Calculated properties

r2SCAN+rVV10 with HSE06 band edges run on Cd₃BeSe₄ in P4̄3m, no. 215, beryllium vacancy, in the growth that favours it most finished: midgap formation energy = 1.24 eV